Computed values

formula & symmetry & theory & result \\
\hline
AlHf$_{4}$GeC$_{2}$ & P$\bar{6}$m2 & DFT (r2SCAN) & average Bader volume per Hf atom 13.6 Å3; average Bader volume per Al atom 24.1 Å3; average Bader volume per Ge atom 23.2 Å3; average Bader volume per C atom 13.8 Å3 \\
NbWMoMn & F-43m & DFT (r2SCAN) & E$_{f}$ 0.06 eV per atom \\
Li2BaTcCl8 & P-1 & r2SCAN+rVV10 & energy offset ΔE to the next same-spin valence band 0.23 eV \\
palladium tin sulfide PdSnS$_{3}$ & C2/m & r2SCAN+rVV10 & calculated minimum direct band gap 1.53 eV; calculated E$_{gap}$ with SO coupling 1.14 eV \\
KNaCa2Br6 & R3 & r2SCAN with spin–orbit coupling & spin-orbit-induced spin splitting in the valence band 0.00 meV; spin splitting of the conduction band 0.00 meV \\
Sc$_{6}$Se$_{2}$S$_{3}$ & C2/m & DFT (r2SCAN) & average Bader charge of Sc 1.43 e; average Bader charge of Se -1.60 e; average Bader charge of S -1.79 e \\
manganese iron sulfide MnFeS$_{3}$ & P2$_{1}$/m & DFT (r2SCAN) & volume 17.1 Å³ per atom \\
Pd3Au2In2 & C2/m & DFT (r2SCAN) & average Bader volume per Pd atom 16.8 Å3; average Bader volume per Au atom 19.5 Å3; average Bader volume per In atom 15.5 Å3 \\